First-principles data

We ran HSE on In_As close to the HfO₂–InAs(001) interface, InAs In-terminated (1.1 Å into the InAs from interface 2, the lower cation-terminated (001) face of InAs against HfO2, at a site bonded to 4 In) (remark: one site in one model; one charge is only metastable; this method missed its lab check) and found that its (-1/-2) charge transition level above the a-HfO₂ VBM is 2.89 eV and its trap depth below the conduction band of amorphous HfO₂, -1/-2 transition is 2.66 eV.

We ran rev-vdW-DF2 on CH₃CHCHC(ads) → CH₂CHCHC(ads) + H(ads) on the Ir(100) surface (remark: not checked against measurements) and found that its surface reaction energy ΔE, each adsorbate in its own cell is -0.27 eV.

We ran ωB97M-V//r2SCAN+rVV10 on the ligand transfer F* + HCl → Cl* + HF, which hands Cl to the added Zn atom (originally bonded to 5 F) on ZnF₂(110) + 1 ZnF₂ unit (cell area 1.65 nm²) (remark: not checked against measurements; the product has a lower form) and found that its energy of the separated products relative to the most strongly bound state found is 1.03 eV.

We ran r2SCAN+rVV10 on Sn_1 on clean InAs(110) (remark: this method missed its lab check on barriers; the adatom is metastable, as it's lower once it enters or rearranges the surface) and found that its lowest-barrier direction's hop activation energy is 0.430 eV and its second-lowest directional hopping barrier for surface diffusion is 0.885 eV.

We ran HSE06 on r2SCAN+rVV10 geometries on Be-substituted polar orthorhombic ZrO₂ with Be on 3.12% of cation sites and 1.56% of the O sites vacant to compensate it (in-plane lattice fixed to the polar phase's (111) plane at -2% biaxial strain, most stable orientation of this phase, one Zr₃₁BeO₆₃ special quasirandom structure) (remark: not checked against measurements) and found that its calculated band gap Eg (counting any defect levels) is 5.09 eV.

When the 24 In atoms in a-InZnO (In:Zn = 1:2) (sample 6, generated by quenching, no defect introduced) is calculated with HSE06 on r2SCAN geometries (remark: such values missed their lab check, which had only other elements; a learned potential made the glass), the overall mean magnitude of the ¹¹⁵In NMR quadrupolar coupling C_Q is 214 MHz, the mean abs(C_Q) of ¹¹⁵In (15 sites, In–O CN = 5) is 226 MHz and the mean abs(C_Q) of ¹¹⁵In (9 sites, In–O CN = 6) is 193 MHz.

We ran r²SCAN on an O atom (bonded to 1 In and 3 Zn; 2.95 Å from the defect) at an O vacancy (charge +2; the missing O was bonded to 2 In and 2 Zn; nearest metals In at 2.2 Å, Zn at 2.2 Å, In at 2.4 Å, Zn at 2.5 Å and Zn at 3.2 Å) in a-InZnO (In:Zn = 1:5) (remark: such values missed their lab check; a learned potential made the glass; the structure isn't a minimum in HSE06) and found that its ¹⁷O quadrupolar coupling constant C_Q is -1.79 MHz and its asymmetry parameter of the nuclear quadrupole interaction is 0.34.

We ran GGA-PBEsol on the step running along the [-111] direction on the (211) facet of wolfram (No. 229) (single-layer height, without reconstruction) (remark: not checked against measurements; not converged with the slab's thickness or the k-mesh; not resolved from the numerical error) and found that its inverse-square step repulsion constant A (A/w² contribution to the step energy per length at separation w) is -451 meV Å.